Computed values

Nb2FeB2 [P4/mbm], (201) surface | r2SCAN meta-GGA | H adsorption energy (r2SCAN): -0.93 eV | E_ads of OH (r2SCAN): -1.698 eV | r²SCAN adsorption energy difference ΔE_H − ΔE_OH: 0.77 eV
Sr₃InO [Pm3̄m] | r2SCAN meta-GGA | magnetization M: 0.00 μ_B/atom
Dy₂Cu₁₂Ga₅ [R3̄m], (123̄2) slab | r2SCAN meta-GGA | surface energy: 1.40 J m-2
eta-Ta₂N₃, (101) slab | r2SCAN meta-GGA | r2SCAN molecular adsorption energy of H₂: -0.15 eV